Relaxed structures from a DFT study of Cu on Si's site at the 30° Shockley partial in Si (Fd-3m)

They can include metastable forms and reference structures, such as a clean host or a free molecule. Learned potentials proposed many of the starting structures, and made any amorphous part.

The defect in the perfect supercell (CuSi575, charge -2, net moment 1 μB), relaxed in r2SCAN:
576
Lattice="20.0042 -18.8602 0 20.0042 18.8602 0 0 0 15.3993" pbc="T T T"
Si 22.223 -15.72 0
Si 22.227 -13.362 0.002
Si 17.78 -12.576 -0.001
Si 24.449 -12.573 0.004
Si 17.783 -10.218 0.001
Si 24.454 -10.215 0.007
Si 13.336 -9.431 -0.001
Si 20.006 -9.431 0.003
Si 26.674 -9.426 0.005
Si 13.337 -7.073 0
Si 20.005 -7.073 0.004
Si 26.65 -7.068 0.026
Si 8.89 -6.286 -0.001
Si 15.559 -6.287 0.002
Si 22.228 -6.288 0.005
Si 28.861 -6.301 0.006
Si 8.89 -3.928 -0.001
Si 15.559 -3.929 0.002
Si 22.229 -3.93 0.003
Si 28.904 -3.942 -0.001
Si 11.113 -3.141 0.001
Si 17.782 -3.144 0.003
Si 24.453 -3.146 0.001
Si 4.444 -0.785 -0.001
Si 11.113 -0.783 0.002
Si 17.782 -0.786 0.003
Si 24.452 -0.788 0.001
Si 6.666 0.002 0.001
Si 13.336 0.005 0.003
Si 20.005 0 0.002
Si 6.668 2.36 0.002
Si 13.336 2.363 0.004
Si 20.004 2.358 0.002
Si 8.89 3.148 0.004
Si 15.56 3.146 0.004
Si 22.227 3.143 0
Si 8.893 5.505 0.005
Si 15.557 5.503 0.004
Si 22.226 5.501 -0.001
Si 11.113 6.299 0.008
Si 17.78 6.29 0.002
Si 11.122 8.654 0.001
Si 13.355 9.416 0.036
Si 20 9.431 -0.001
Si 18.888 -15.722 1.922
Si 18.892 -13.364 1.924
Si 25.563 -13.357 1.929
Si 14.447 -12.577 1.922
Si 21.114 -12.575 1.927
Si 14.448 -10.218 1.924
Si 21.117 -10.217 1.929
Si 27.79 -10.21 1.93
Si 10.002 -9.431 1.922
Si 16.67 -9.431 1.926
Si 23.339 -9.43 1.931
Si 10.003 -7.073 1.923
Si 16.67 -7.073 1.927
Si 23.326 -7.071 1.94
Si 30.009 -7.065 1.921
Si 12.225 -6.286 1.924
Si 18.893 -6.288 1.929
Si 25.542 -6.289 1.942
Si 32.251 -6.328 1.867
Si 32.218 -3.964 1.873
Si 5.554 -3.928 1.922
Si 12.224 -3.928 1.926
Si 18.894 -3.931 1.928
Si 25.564 -3.93 1.928
Si 34.438 -3.165 1.898
Si 7.777 -3.142 1.924
Si 14.447 -3.142 1.927
Si 21.117 -3.145 1.928
Si 27.79 -3.148 1.916
Si 1.107 -0.789 1.919
Si 7.779 -0.784 1.926
Si 14.447 -0.784 1.928
Si 21.117 -0.787 1.927
Si 27.785 -0.79 1.924
Si 34.444 -0.805 1.909
Si 3.329 -0.001 1.923
Si 10.001 0.003 1.928
Si 16.671 0.001 1.928
Si 23.34 -0.002 1.925
Si 30.009 -0.005 1.911
Si 36.665 -0.011 1.915
Si 36.671 2.348 1.919
Si 3.333 2.357 1.925
Si 10.002 2.36 1.929
Si 16.67 2.358 1.929
Si 23.339 2.356 1.924
Si 30.005 2.352 1.92
Si 5.556 3.146 1.927
Si 12.225 3.148 1.931
Si 18.893 3.145 1.927
Si 25.562 3.142 1.923
Si 32.228 3.136 1.917
Si 12.225 5.505 1.931
Si 18.891 5.502 1.926
Si 25.561 5.499 1.922
Si 32.229 5.495 1.92
Si 7.781 6.292 1.93
Si 14.456 6.269 1.944
Si 21.114 6.288 1.924
Si 27.784 6.286 1.921
Si 14.453 8.616 1.942
Si 21.113 8.646 1.923
Si 27.784 8.644 1.922
Si 10.008 9.436 1.927
Si 16.666 9.43 1.927
Si 23.336 9.43 1.922
Si 16.661 11.789 1.902
Si 23.337 11.789 1.921
Si 18.886 12.567 1.922
Si 25.56 12.575 1.922
Si 18.878 14.925 1.909
Si 21.103 15.713 1.917
Si 20.002 -16.506 3.847
Si 22.225 -15.718 3.85
Si 15.558 -13.365 3.847
Si 17.78 -12.577 3.849
Si 11.114 -10.218 3.847
Si 13.336 -9.431 3.849
Si 13.335 -7.073 3.85
Si 8.892 -6.286 3.847
Si 8.89 -3.928 3.849
Si 28.898 -3.934 3.844
Si 35.551 -3.938 3.83
Si 31.127 -3.165 3.813
Si 4.44 -3.143 3.846
Si 4.444 -0.785 3.848
Si 31.116 -0.803 3.833
Si 37.78 -0.793 3.841
Si 26.675 -0.003 3.848
Si 33.338 -0.012 3.836
Si 33.338 2.347 3.842
Si 26.673 2.355 3.848
Si 22.227 3.143 3.849
Si 28.895 3.143 3.844
Si 35.56 3.137 3.844
Si 22.226 5.501 3.848
Si 28.894 5.5 3.846
Si 24.45 6.287 3.847
Si 31.118 6.284 3.845
Si 17.779 8.646 3.849
Si 24.449 8.645 3.846
Si 20.003 9.43 3.85
Si 26.672 9.432 3.846
Si 13.32 11.792 3.833
Si 20.004 11.788 3.845
Si 26.675 11.79 3.845
Si 15.55 12.564 3.833
Si 22.227 12.573 3.847
Si 22.221 14.931 3.843
Si 17.771 15.709 3.838
Si 19.998 18.856 3.845
Si 22.228 -13.359 3.852
Si 24.451 -12.572 3.854
Si 17.782 -10.218 3.851
Si 24.454 -10.213 3.856
Si 20.004 -9.432 3.854
Si 26.677 -9.428 3.857
Si 19.999 -7.074 3.858
Si 26.677 -7.07 3.857
Si 15.557 -6.286 3.851
Si 22.219 -6.288 3.863
Si 28.905 -6.293 3.855
Si 15.558 -3.928 3.852
Si 22.228 -3.93 3.854
Si 11.113 -3.141 3.851
Si 17.782 -3.144 3.852
Si 24.452 -3.145 3.852
Si 11.113 -0.784 3.853
Si 17.782 -0.787 3.853
Si 24.451 -0.787 3.851
Si 6.667 0.002 3.851
Si 13.336 0.003 3.854
Si 20.005 0 3.852
Si 6.669 2.36 3.852
Si 13.336 2.36 3.856
Si 20.004 2.357 3.851
Si 8.891 3.148 3.854
Si 15.563 3.135 3.861
Si 8.893 5.506 3.856
Si 15.562 5.488 3.865
Si 11.116 6.294 3.858
Si 17.781 6.287 3.853
Si 11.114 8.652 3.857
Si 13.34 9.432 3.854
Si 18.891 -15.72 5.772
Si 18.894 -13.361 5.774
Si 25.565 -13.355 5.78
Si 14.447 -12.577 5.772
Si 21.116 -12.574 5.777
Si 14.447 -10.219 5.774
Si 21.119 -10.216 5.779
Si 27.79 -10.209 5.785
Si 10.002 -9.43 5.772
Si 16.67 -9.431 5.776
Si 23.342 -9.429 5.782
Si 10.002 -7.072 5.773
Si 16.666 -7.073 5.778
Si 23.344 -7.071 5.783
Si 30.01 -7.065 5.792
Si 12.224 -6.286 5.775
Si 18.887 -6.288 5.78
Si 25.571 -6.289 5.786
Si 32.239 -6.294 5.777
Si 5.555 -3.927 5.771
Si 12.224 -3.928 5.776
Si 18.892 -3.93 5.778
Si 25.566 -3.93 5.776
Si 32.224 -3.935 5.756
Si 34.449 -3.153 5.762
Si 7.778 -3.141 5.774
Si 14.447 -3.141 5.778
Si 21.116 -3.144 5.778
Si 27.792 -3.15 5.774
Si 1.109 -0.787 5.77
Si 7.78 -0.783 5.776
Si 14.447 -0.783 5.779
Si 21.116 -0.786 5.777
Si 27.786 -0.791 5.773
Si 34.447 -0.794 5.765
Si 3.332 0.001 5.773
Si 10.002 0.005 5.778
Si 16.672 -0.005 5.78
Si 23.339 0 5.775
Si 30.011 -0.009 5.762
Si 36.67 -0.006 5.767
Si 3.335 2.359 5.775
Si 10.003 2.363 5.78
Si 16.673 2.35 5.783
Si 23.338 2.357 5.774
Si 30.006 2.351 5.766
Si 36.672 2.352 5.77
Si 5.557 3.147 5.778
Si 18.894 3.143 5.777
Si 25.561 3.143 5.772
Si 32.229 3.138 5.767
Si 12.226 3.151 5.782
Si 12.225 5.509 5.785
Si 18.893 5.501 5.777
Si 25.56 5.501 5.772
Si 32.228 5.496 5.77
Si 7.784 6.293 5.782
Si 14.449 6.292 5.783
Si 21.116 6.287 5.774
Si 27.782 6.292 5.768
Si 21.116 8.645 5.773
Si 27.782 8.648 5.771
Si 14.442 8.652 5.786
Si 10.01 9.436 5.788
Si 16.668 9.432 5.775
Si 23.339 9.43 5.772
Si 16.662 11.791 5.765
Si 23.346 11.789 5.768
Si 18.889 12.571 5.768
Si 25.566 12.575 5.771
Si 18.887 14.929 5.765
Si 21.11 15.715 5.769
Si 20.004 -16.504 7.698
Si 22.227 -15.716 7.7
Si 15.559 -13.363 7.697
Si 22.231 -13.357 7.702
Si 17.781 -12.575 7.699
Si 24.454 -12.569 7.706
Si 11.114 -10.217 7.697
Si 17.783 -10.217 7.701
Si 24.458 -10.211 7.707
Si 13.336 -9.431 7.699
Si 20.006 -9.431 7.703
Si 26.682 -9.424 7.713
Si 13.335 -7.073 7.7
Si 20.004 -7.073 7.702
Si 26.687 -7.066 7.715
Si 8.892 -6.285 7.699
Si 15.556 -6.286 7.703
Si 22.227 -6.288 7.705
Si 28.917 -6.288 7.735
Si 8.89 -3.927 7.699
Si 15.559 -3.929 7.702
Si 22.229 -3.93 7.702
Si 28.9 -3.93 7.704
Si 35.557 -3.932 7.693
Si 4.444 -3.141 7.697
Si 11.113 -3.14 7.701
Si 17.782 -3.145 7.704
Si 24.453 -3.146 7.701
Si 31.126 -3.15 7.692
Si 4.446 -0.783 7.698
Si 11.114 -0.782 7.703
Si 17.783 -0.789 7.705
Si 24.451 -0.787 7.699
Si 31.116 -0.791 7.691
Si 37.783 -0.789 7.694
Si 6.668 0.004 7.701
Si 13.336 0.006 7.705
Si 20.005 0 7.703
Si 26.674 -0.002 7.697
Si 33.34 -0.006 7.692
Si 6.671 2.363 7.703
Si 13.335 2.365 7.708
Si 20.005 2.358 7.702
Si 26.672 2.356 7.696
Si 33.339 2.352 7.693
Si 15.56 3.146 7.704
Si 22.228 3.143 7.7
Si 35.562 3.14 7.695
Si 8.893 3.152 7.705
Si 28.893 3.15 7.686
Si 8.896 5.51 7.709
Si 15.558 5.503 7.707
Si 22.227 5.501 7.7
Si 28.893 5.505 7.691
Si 11.118 6.301 7.712
Si 17.782 6.289 7.7
Si 24.45 6.287 7.698
Si 31.118 6.286 7.695
Si 17.779 8.647 7.701
Si 24.45 8.645 7.697
Si 11.117 8.659 7.72
Si 13.343 9.442 7.718
Si 20.004 9.431 7.697
Si 26.672 9.432 7.697
Si 13.328 11.802 7.72
Si 20.017 11.79 7.687
Si 26.674 11.789 7.698
Si 15.558 12.57 7.696
Si 22.236 12.574 7.69
Si 22.226 14.932 7.694
Si 17.776 15.713 7.692
Si 20.001 18.858 7.696
Si 18.891 -15.718 9.623
Si 18.895 -13.36 9.624
Si 25.569 -13.352 9.631
Si 14.447 -12.574 9.622
Si 21.117 -12.573 9.627
Si 14.448 -10.217 9.623
Si 21.121 -10.215 9.628
Si 27.798 -10.202 9.64
Si 10.002 -9.43 9.623
Si 16.671 -9.431 9.626
Si 23.344 -9.428 9.632
Si 10.002 -7.072 9.624
Si 16.671 -7.073 9.626
Si 23.341 -7.07 9.629
Si 12.224 -6.286 9.626
Si 18.894 -6.288 9.628
Si 25.564 -6.288 9.637
Si 5.555 -3.927 9.623
Si 12.224 -3.928 9.626
Si 18.895 -3.931 9.628
Si 25.565 -3.93 9.625
Si 32.222 -3.933 9.625
Si 34.448 -3.151 9.622
Si 7.778 -3.14 9.624
Si 14.447 -3.141 9.627
Si 21.118 -3.144 9.628
Si 27.789 -3.147 9.631
Si 1.111 -0.785 9.621
Si 7.78 -0.782 9.626
Si 14.447 -0.783 9.628
Si 21.117 -0.786 9.627
Si 27.785 -0.788 9.621
Si 34.449 -0.793 9.619
Si 3.333 0.003 9.623
Si 10.002 0.006 9.628
Si 16.671 0.001 9.628
Si 23.341 -0.001 9.625
Si 30.001 0.018 9.606
Si 36.67 -0.004 9.62
Si 3.337 2.361 9.625
Si 10.004 2.365 9.631
Si 16.67 2.359 9.629
Si 23.339 2.356 9.624
Si 30 2.369 9.609
Si 36.673 2.354 9.62
Si 5.559 3.15 9.628
Si 18.893 3.145 9.627
Si 25.562 3.142 9.622
Si 32.228 3.142 9.618
Si 12.225 3.158 9.633
Si 12.226 5.518 9.641
Si 18.891 5.503 9.626
Si 25.561 5.5 9.622
Si 32.229 5.499 9.62
Si 7.787 6.3 9.635
Si 14.451 6.299 9.63
Si 21.115 6.288 9.624
Si 27.784 6.287 9.62
Si 21.114 8.646 9.623
Si 27.784 8.644 9.622
Si 16.669 9.435 9.624
Si 23.337 9.431 9.622
Si 16.696 11.793 9.61
Si 23.338 11.789 9.621
Si 18.91 12.572 9.608
Si 25.561 12.575 9.622
Si 18.891 14.931 9.619
Si 21.112 15.717 9.619
Si 30.022 -9.409 9.652
Si 30.034 -7.05 9.675
Si 32.274 -6.291 9.685
Si 14.441 8.657 9.652
Si 20.005 -16.503 11.548
Si 22.227 -15.715 11.55
Si 15.56 -13.362 11.547
Si 17.782 -12.574 11.549
Si 11.114 -10.218 11.547
Si 13.336 -9.431 11.549
Si 13.337 -7.073 11.55
Si 8.89 -6.286 11.549
Si 8.89 -3.928 11.549
Si 28.907 -3.932 11.548
Si 35.558 -3.939 11.549
Si 4.442 -3.141 11.547
Si 31.118 -3.107 11.539
Si 4.445 -0.783 11.549
Si 24.452 -0.788 11.55
Si 31.106 -0.766 11.523
Si 37.784 -0.789 11.545
Si -0.003 -0.001 11.546
Si 26.676 -0.003 11.549
Si 33.337 -0.004 11.544
Si 26.673 2.355 11.547
Si 33.34 2.352 11.543
Si 22.228 3.143 11.549
Si 28.896 3.142 11.544
Si 35.562 3.142 11.545
Si 22.226 5.501 11.549
Si 28.894 5.499 11.546
Si 24.45 6.287 11.547
Si 31.118 6.285 11.546
Si 24.449 8.645 11.547
Si 20.001 9.431 11.548
Si 26.672 9.431 11.547
Si 20.002 11.789 11.546
Si 26.672 11.789 11.547
Si 15.575 12.562 11.518
Si 22.225 12.573 11.546
Si 22.223 14.931 11.546
Si 17.771 15.714 11.542
Si 22.231 -13.357 11.552
Si 24.453 -12.567 11.555
Si 17.784 -10.217 11.55
Si 24.462 -10.209 11.557
Si 20.007 -9.431 11.553
Si 26.684 -9.418 11.566
Si 20.006 -7.073 11.553
Si 26.692 -7.059 11.557
Si 15.559 -6.287 11.551
Si 22.228 -6.287 11.555
Si 28.923 -6.292 11.619
Si 15.559 -3.929 11.552
Si 22.23 -3.929 11.552
Si 11.113 -3.141 11.551
Si 17.782 -3.144 11.552
Si 24.454 -3.146 11.552
Si 11.114 -0.783 11.552
Si 17.782 -0.786 11.552
Si 6.668 0.006 11.55
Si 13.336 0.005 11.553
Si 20.005 0 11.552
Si 6.672 2.365 11.553
Si 13.336 2.363 11.555
Si 20.004 2.358 11.551
Si 15.559 3.148 11.553
Si 8.895 3.158 11.555
Si 8.902 5.518 11.56
Si 15.557 5.504 11.555
Si 11.12 6.327 11.566
Si 17.78 6.291 11.551
Si 17.777 8.649 11.552
Si 11.132 8.692 11.587
Si 13.353 9.506 11.568
Si 13.359 11.867 11.66
Si 32.189 -4.023 13.39
Si 34.388 -3.168 13.447
Si 18.892 -15.716 13.472
Si 18.895 -13.359 13.474
Si 25.564 -13.359 13.479
Si 14.447 -12.576 13.472
Si 21.117 -12.572 13.476
Si 14.448 -10.218 13.474
Si 21.121 -10.214 13.478
Si 27.805 -10.207 13.487
Si 10.002 -9.431 13.472
Si 16.671 -9.431 13.475
Si 23.343 -9.427 13.48
Si 30.007 -9.36 13.501
Si 10.002 -7.073 13.473
Si 16.671 -7.073 13.476
Si 23.343 -7.069 13.479
Si 12.225 -6.286 13.475
Si 18.893 -6.288 13.478
Si 25.566 -6.289 13.482
Cu 32.222 -6.284 13.484
Si 5.555 -3.928 13.472
Si 12.225 -3.928 13.475
Si 18.894 -3.93 13.477
Si 25.568 -3.93 13.476
Si 27.793 -3.15 13.474
Si 7.778 -3.141 13.474
Si 14.447 -3.141 13.477
Si 21.117 -3.144 13.477
Si 1.107 -0.79 13.471
Si 7.78 -0.783 13.475
Si 14.447 -0.784 13.478
Si 21.117 -0.786 13.476
Si 27.787 -0.792 13.472
Si 34.451 -0.81 13.462
Si 3.329 -0.001 13.473
Si 10.002 0.005 13.477
Si 16.671 0.001 13.477
Si 23.34 -0.001 13.475
Si 30.01 -0.004 13.467
Si 36.666 -0.003 13.467
Si 3.333 2.356 13.475
Si 10.004 2.363 13.478
Si 16.67 2.358 13.478
Si 23.339 2.357 13.474
Si 30.005 2.352 13.469
Si 36.675 2.354 13.469
Si 5.554 3.145 13.477
Si 18.893 3.145 13.476
Si 25.562 3.142 13.472
Si 32.228 3.138 13.468
Si 12.225 3.154 13.479
Si 12.226 5.512 13.482
Si 18.891 5.503 13.475
Si 25.561 5.5 13.472
Si 32.229 5.496 13.47
Si 7.778 6.296 13.482
Si 14.45 6.298 13.478
Si 21.114 6.288 13.474
Si 27.784 6.287 13.471
Si 21.113 8.646 13.473
Si 27.783 8.644 13.472
Si 14.437 8.653 13.482
Si 16.663 9.436 13.475
Si 23.337 9.431 13.472
Si 16.659 11.794 13.468
Si 23.338 11.789 13.471
Si 18.883 12.568 13.472
Si 25.56 12.575 13.472
Si 18.883 14.926 13.467
Si 21.106 15.713 13.47
Si 30.079 -7.002 13.551
Si 31.135 -3.173 15.325
Si 13.28 11.737 15.298
Si 20 -16.51 15.397
Si 15.558 -13.365 15.397
Si 11.114 -10.218 15.397
Si 35.525 -3.963 15.362
Si 4.441 -3.143 15.397
Si 31.112 -0.813 15.39
Si 37.774 -0.802 15.389
Si 26.676 -0.004 15.397
Si 33.333 -0.017 15.382
Si 33.338 2.343 15.391
Si 26.673 2.354 15.397
Si 28.896 3.142 15.394
Si 35.559 3.137 15.394
Si 28.895 5.499 15.395
Si 24.449 6.287 15.397
Si 31.118 6.284 15.395
Si 17.776 8.648 15.398
Si 24.449 8.645 15.397
Si 26.672 9.431 15.397
Si 20.001 11.789 15.395
Si 26.672 11.789 15.397
Si 15.5 12.533 15.386
Si 22.224 12.573 15.396
Si 22.222 14.931 15.394
Si 17.747 15.696 15.384
Si 19.993 18.851 15.394
